With GGA-PBE, we obtain for CsCl-type IrGa (Pm-3m) a density of 15.20 g/cm³, a mean distance to the nearest neighbour of 2.649 Å, a lattice constant a of 3.059 Å and a mean distance from the Ga site to its 8 nearest neighbours of 2.649 Å. Measurements on it find a = 3.004 Å (CsCl type).
Calculations on MgZn4CdO6 (P3m1) with MACE-MPA-0 (machine-learned potential) yield a volume of 13 Å³ per atom.
With r²SCAN+D3(BJ), we obtain for LaAlTe3 (P3m1) an elastic constant C33 of 35.81 GPa, an elastic constant C44 of 10.81 GPa and a Poisson's ratio (Hill average) of 0.278.
Calculations on In3Ga2P3As2 (Imm2) (+0.5% biaxial strain in the (001) plane) with GGA-PBEsol yield a calculated band gap of 0.3 eV.
With GGA-PBE, we obtain for TiTaCSi (R3m) (P = 6 GPa) a density of states within about 0.2 eV of the Fermi level of 0.564 states/eV per atom and a mean Fermi velocity of 4.505 10⁵ m/s.
Calculations on Mg3Cd4S2Se5 (R3m) with PET-OMAD-S (machine-learned potential) (remark: without LO-TO splitting) yield a highest zone-center phonon of 352 cm⁻¹.
With r²SCAN, we obtain for wurtzite ZnS (P6_3mc) (-2% equibiaxial strain in (0001)) a calculated smallest direct gap of 2.596 eV. When unstrained ZnS (2H, P63mc) is measured, the band gap is 3.91 eV (2 K, gap at Gamma).
Calculations on TaW3S4Se4 (P3m1) with GGA-PBEsol yield a calculated band gap of 0.0 eV.
Calculations on In2Ga5AlN8 (P3m1) (+1.6% equibiaxial strain in (0001)) with GGA-PBE yield a hole mass (harmonic mean over directions) of 0.531 m_e, an energy relative to the unstrained cell of 6.408 meV/atom and a mean in-plane stress, positive in tension of 5.025 GPa.
With GGA-PBEsol, we obtain for cubic BaTiO3 (Pm-3m) (-3% (111) biaxial strain, out-of-plane dimension fixed) an energy relative to the unstrained cell of 34.87 meV/atom and a mean in-plane stress, positive in tension of -15.80 GPa.
With PET-MAD-S 1.6 (machine-learned potential), we obtain for AgAu3Cu2Sn2 (Pm) a volume of 18 Å³ per atom.
With LDA, we obtain for SrPd2Ge2 (I4/mmm) a volume of 19 Å³ per atom.